PBEsol run on GaAlBi2 in Pmm2, +3% isotropic strain within the (001) plane finished: mean atomic volume = 32.7 Å³/atom